Calculated properties

| crystal | case | method | remark | ¹⁷O NMR quadrupolar coupling parameter C_Q [MHz] |
|---|---|---|---|---|
| low-density amorphous InGaZnO₄ (5.24 g/cm³) | O atom (bonded to 1 In and 2 Ga at 1.79 to 2.21 Å), defect-free, melt-quenched sample 2 | r2SCAN with semicore states | such values missed their lab check; a learned potential made the glass; the sign means little, as η is near 1 | 4.29 |